Simulation summary

With r²SCAN, we obtain for Cu6VZn5 (space group #65) a ρλ product along the least favorable axis of 23.4 ×10⁻¹⁶ Ω m².